DFT results

formula, space group, system, method, remark, E_surf [J/m2]
SrCa4S5, C2/m, "(100) surface, 5.8 Å film", hybrid DFT (HSE06), -, 1.3
tetragonal CaCu4Ni2, I4/mmm, "(101)-oriented surface, 11.3 Å slab", vdW-DF-cx, doubtful: it includes the strain energy of another functional's geometry, 2.1
orthorhombic Br3KTl2, Immm, "(010)-oriented surface, 16.4 Å slab", DFT (r2SCAN), -, 0.1
orthorhombic OZnZr3, Cmcm, "(110)-oriented surface, 6.5 Å slab", hybrid DFT (HSE06), doubtful: it includes the strain energy of another functional's geometry, 1.9
monoclinic Pb3S2Sn2Te3, Cm, "(010)-oriented surface, 4.4 Å slab", DFT (r2SCAN), doubtful: it includes the strain energy of another functional's geometry, 0.2
tetragonal GaLa2Pd, P4/mmm, "(110)-oriented surface, 12.9 Å slab", DFT (r2SCAN), -, 0.8
tetragonal Ga4Mg5Zn, P4/mmm, "(110)-oriented surface, 7.0 Å slab", DFT (r2SCAN), "doubtful: the cells may differ in a second way, such as a distortion that only some of them made, so their differences needn't come from the stated change", 0.7
Ir4Al, I4/m, "(100) surface, 9.0 Å film", SevenNet-l3i5 (machine-learned potential), -, 2.7
monoclinic Al2As5GaIn2, C2, "(100)-oriented surface, 9.2 Å slab", DFT (PBEsol), -, 0.9
alpha-PbO2, Pbcn, "(010) surface, 5.9 Å film", hybrid DFT (HSE06), doubtful: it includes the strain energy of another functional's geometry, 0.9
Ga5P3As2, Imm2, "(100) surface, 3.9 Å film", DFT (r2SCAN), -, 0.6
monoclinic F8Ni2Pt, C2/m, "(110)-oriented surface, 10.8 Å slab", DFT (PBEsol), not the ground state, 0.9
tetragonal Ir3Rh2, I4/mmm, "(110)-oriented surface, 7.6 Å slab", DFT (PBEsol), -, 3.2
tetragonal AgAlSe4Zn2, I-42m, "(100)-oriented surface, 14.4 Å slab", PBEsol+D3(BJ), doubtful: it includes the strain energy of another functional's geometry, 0.9
TaNiGe, Pnma, "(010) surface, 5.6 Å film", SG4, doubtful: it includes the strain energy of another functional's geometry, 2.7
Cs2NaVO4, P21/m, "(010) surface, 12.3 Å film", HSE03+SOC, doubtful: it includes the strain energy of another functional's geometry, 0.3
tetragonal BaGe4Pd4, I4/m, "(001)-oriented surface, 4.8 Å slab", DFT (PBEsol), -, 0.8
beta-BMo, Cmcm, "(100)-oriented surface, 6.3 Å slab", AM05, doubtful: it includes the strain energy of another functional's geometry, 4.3
MnFe2Co3, Cmmm, "(010) surface, 8.0 Å film", MEAM (force field), -, 2.1
MnCo4Ge6, I-42m, "(001) surface, 8.5 Å film", HISS, doubtful: it includes the strain energy of another functional's geometry, 1.2
hexagonal CaCuSb, P63/mmc, "(11-20)-oriented surface, 4.4 Å slab", PBEsol+D3, doubtful: it includes the strain energy of another functional's geometry, 1.2
Hg3STe2, Imm2, "(100) surface, 8.9 Å film", r2SCAN+D4, -, 0.2
monoclinic C3Nb2Ti, C2/m, "(010)-oriented surface, 14.0 Å slab", SCAN+rVV10, doubtful: it includes the strain energy of another functional's geometry, 3.7
rhombohedral Ga4InP2Sb3, R3m, "(11-20)-oriented surface, 6.3 Å slab", MACE-MPA-0 (machine-learned potential), -, 0.4